EuClF (europium fluorochloride) (P4/nmm) / r2SCAN / modulus of elasticity in shear: 28.0 GPa / E: 71.9 GPa / Poisson's ratio: 0.29 / crystallographic density Dx: 5.88 g/cm³ / bulk modulus of elasticity: 56.0 GPa / universal elastic anisotropy index: 0.20
C14H16FeN2O6 (P21/c) / r2SCAN+rVV10 / modulus of elasticity in shear: 8.9 GPa / E: 23.6 GPa / Poisson's ratio: 0.33 / crystallographic density Dx: 1.74 g/cm³ / bulk modulus of elasticity: 18.8 GPa / universal elastic anisotropy index: 1.6
K3SbSe3 (P213) / r2SCAN+rVV10 / modulus of elasticity in shear: 9.6 GPa / E: 24.2 GPa / Poisson's ratio: 0.26 / crystallographic density Dx: 3.45 g/cm³ / bulk modulus of elasticity: 16.8 GPa / universal elastic anisotropy index: 0.08
Ir3LaGe2 (P6/mmm) / r2SCAN / modulus of elasticity in shear: 102 GPa / E: 261 GPa / Poisson's ratio: 0.28 / crystallographic density Dx: 13.5 g/cm³ / bulk modulus of elasticity: 192 GPa / universal elastic anisotropy index: 0.11
Ga13Nb5 (Cmmm) / r2SCAN / modulus of elasticity in shear: 97.8 GPa / E: 237 GPa / Poisson's ratio: 0.21 / crystallographic density Dx: 7.96 g/cm³ / bulk modulus of elasticity: 137 GPa / universal elastic anisotropy index: 0.30
ZnNb4C2 (Cmcm) / r2SCAN / modulus of elasticity in shear: 112 GPa / E: 288 GPa / Poisson's ratio: 0.28 / crystallographic density Dx: 7.88 g/cm³ / bulk modulus of elasticity: 219 GPa / universal elastic anisotropy index: 0.49
KAsO3 (potassium metaarsenate) (P-1) / r2SCAN / modulus of elasticity in shear: 10.3 GPa / E: 27.0 GPa / Poisson's ratio: 0.31 / crystallographic density Dx: 3.06 g/cm³ / bulk modulus of elasticity: 22.6 GPa / universal elastic anisotropy index: 3.0
Ga2Cu2Zr (I4/mmm) / r2SCAN / modulus of elasticity in shear: 51.3 GPa / E: 136 GPa / Poisson's ratio: 0.33 / crystallographic density Dx: 7.73 g/cm³ / bulk modulus of elasticity: 131 GPa / universal elastic anisotropy index: 0.48
Mn2SrBa4O9 (P321) / r2SCAN+U / modulus of elasticity in shear: 47.5 GPa / E: 122 GPa / Poisson's ratio: 0.28 / crystallographic density Dx: 5.93 g/cm³ / bulk modulus of elasticity: 92.8 GPa / universal elastic anisotropy index: 0.40
LiAsF6·H2O (Imma) / r2SCAN / modulus of elasticity in shear: 17.3 GPa / E: 42.2 GPa / Poisson's ratio: 0.22 / crystallographic density Dx: 2.98 g/cm³ / bulk modulus of elasticity: 23.9 GPa / universal elastic anisotropy index: 0.27
AlInBa3Ge2 (Imm2) / r2SCAN / modulus of elasticity in shear: 22.0 GPa / E: 54.7 GPa / Poisson's ratio: 0.24 / crystallographic density Dx: 4.97 g/cm³ / bulk modulus of elasticity: 35.2 GPa / universal elastic anisotropy index: 0.52
AgIn5Te8 (C2) / r2SCAN+rVV10 / modulus of elasticity in shear: 14.4 GPa / E: 37.1 GPa / Poisson's ratio: 0.28 / crystallographic density Dx: 5.78 g/cm³ / bulk modulus of elasticity: 28.6 GPa / universal elastic anisotropy index: 0.98
Pd2Ni2Ti2ZrAs4 (Pm) / r2SCAN / modulus of elasticity in shear: 59.1 GPa / E: 156 GPa / Poisson's ratio: 0.32 / crystallographic density Dx: 7.60 g/cm³ / bulk modulus of elasticity: 140 GPa / universal elastic anisotropy index: 0.17
AuNb2Te4 (P3m1) / r2SCAN+rVV10 / modulus of elasticity in shear: 23.5 GPa / E: 60.7 GPa / Poisson's ratio: 0.29 / crystallographic density Dx: 8.18 g/cm³ / bulk modulus of elasticity: 48.2 GPa / universal elastic anisotropy index: 0.63
CrMo6W (P4/mmm) / r2SCAN / modulus of elasticity in shear: 127 GPa / E: 327 GPa / Poisson's ratio: 0.28 / crystallographic density Dx: 11 g/cm³ / bulk modulus of elasticity: 253 GPa / universal elastic anisotropy index: 0.23
Y6P5S (C2/m) / r2SCAN / modulus of elasticity in shear: 65.9 GPa / E: 160 GPa / Poisson's ratio: 0.21 / crystallographic density Dx: 4.41 g/cm³ / bulk modulus of elasticity: 92.0 GPa / universal elastic anisotropy index: 0.38